Computed values

When monoclinic AsSbSeTe2 in Cm is calculated with PBE+D3(BJ), the density is 6.405 g/cm³, the mean distance to the nearest neighbour is 2.698 Å, the lattice constant a is 14.62 Å, the lattice constant b is 4.051 Å, the lattice constant c is 9.329 Å and the β of the conventional cell is 94.90 °.